DFT results

a-InGaZnO₄ with 6.9 surface OH sites per nm², band of the bend of OH bonded to two Zn (mixed with the bend of OH bonded to Ga; the higher in wavenumber of 2 such; one mode per cell) at the reacting site before the step O-SiH2(NEt2)* + H2O → O-SiH2(OH)* + HNEt2 (earlier: SiH2(NEt2)2 binds at O-H and loses NEt2 as HNEt2), simulation cell of 1.2 nm² by r²SCAN+rVV10 (remark: not checked against measurements; one small patch, and a learned potential made the glass) → IR band intensity per simulation cell (electric field along the surface normal) 3.7 km/mol
low-cristobalite SiO₂(101) (single-silanol coverage: 4.9 nm⁻²), band of the bend of CH bonded to two C and Hf (mixed with the C-C stretch of CH bonded to two C and Hf; the 3rd highest in wavenumber of 5 such; 2 modes per cell) at the reacting site after the step O-Hf(C5H5)(NMe2)(OH)* + H2O → O-Hf(C5H5)(OH)2* + HNMe2 (earlier: HfCp(NMe2)3 binds at O-H and loses NMe2 as HNMe2, then H2O replaces the grafted group's NMe2 with OH, releasing HNMe2), simulation cell of 1.6 nm² by PBEsol (remark: not checked against measurements; the product may have lower forms) → IR band intensity per simulation cell (electric field along the surface normal) 5.0 km/mol
β-Si₃N₄(0001) with NH₂ and NH coverages of 6.0 and 6.0 nm⁻², band of the scissor of NH2 bonded to Hf and Si (3 modes per cell) at the reacting site before the step N-H* + N-HfCl3* → (N)2HfCl2* + HCl (earlier: HfCl4 binds at N-H and loses Cl as HCl), simulation cell of 1.5 nm² by r²SCAN+rVV10 (remark: not checked against measurements) → IR band intensity per simulation cell (electric field along the surface normal) 29 km/mol
bare anatase (101) face of TiO₂, band of the Mo-O stretch of O bonded to Mo (one mode per cell) at the reacting site before the step MoO2Cl* → MoO2* + Cl* (earlier: MoO2Cl2 dissociates at its bond to Cl), simulation cell of 1.2 nm² by rev-vdW-DF2 (remark: not checked against measurements) → IR band intensity per simulation cell (electric field along the surface normal) 47 km/mol
(2×1) Si(001) with H termination everywhere else, band of the rock of BH2 bonded to two Si (one mode per cell) at the reacting site after the step BH3(g) → BH2* + H* (at neighbouring atoms of two dimers in one row (bare Si and bare Si)), simulation cell of 2.4 nm² by rev-vdW-DF2 (remark: not checked against measurements; the product may have lower forms) → IR band intensity per simulation cell (electric field along the surface normal) 0.0 km/mol
adsorbate-free monoclinic HfO₂(-111), band of the antisymmetric Si-C stretch of CH3 bonded to Si (mixed with the rock of CH3 bonded to Si; skeletal bend at Si bonded to two C, N and O; one mode per cell) at the reacting site after the step SiMe2(NMe2)2 → SiMe2(NMe2)* + NMe2*, simulation cell of 1.3 nm² by r²SCAN+rVV10 (remark: not checked against measurements; the product may have lower forms) → IR band intensity per simulation cell (electric field along the surface normal) 1.3 km/mol
clean (110) surface of molybdenum, band of the symmetric W-F stretch of F bonded to Mo and W (one mode per cell) at the reacting site before the step WF4* → WF3* + F* (earlier: WF6 dissociates at its bond to F, then the fragment gives F to the face), simulation cell of 1.1 nm² by r²SCAN+rVV10 (remark: not checked against measurements) → IR band intensity per simulation cell (electric field along the surface normal) 11 km/mol
adsorbate-free Ge(100) with tilted dimers in a p(2×2) arrangement, band of the Ge-Si stretch of Si bonded to three C and Ge (mixed with the motion of the slab's own bonds; one mode per cell) at the reacting site after the step SiMe3(NMe2) → SiMe3* + NMe2*, simulation cell of 1.3 nm² by r²SCAN+rVV10 (remark: not checked against measurements; the product may have lower forms) → IR band intensity per simulation cell (electric field along the surface normal) 1.7 km/mol
clean (0001) surface of ruthenium, band of the rock of CH3 bonded to Si (mixed with the rock of CH3 bonded to Ru and Si; one mode per cell) at the reacting site after the step SiHMe3 → SiMe3* + H*, simulation cell of 1.0 nm² by PBEsol (remark: not checked against measurements; the product may have lower forms) → IR band intensity per simulation cell (electric field along the surface normal) 0.0 km/mol
clean (111) surface of iridium, band of the Al-Cl stretch of Cl bonded to Al (one mode per cell) at the reacting site after the step AlCl3 → AlCl2* + Cl*, simulation cell of 1.0 nm² by r²SCAN+rVV10 (remark: not checked against measurements; the product may have lower forms) → IR band intensity per simulation cell (electric field along the surface normal) 55 km/mol
(0001)-oriented α-Al₂O₃ with a hydroxylated surface (15.3 bridging OH sites/nm²), band of the O-H stretch of OH bonded to Hf (one mode per cell) at the reacting site after the step O-H* + O-Hf(OH)3* → (O)2Hf(OH)2* + H2O (earlier: HfCl4 binds at O-H and loses Cl as HCl, then H2O replaces the grafted group's Cl with OH, releasing HCl (three times)), simulation cell of 1.4 nm² by r²SCAN+rVV10 (remark: not checked against measurements; the product may have lower forms) → IR band intensity per simulation cell (electric field along the surface normal) 46 km/mol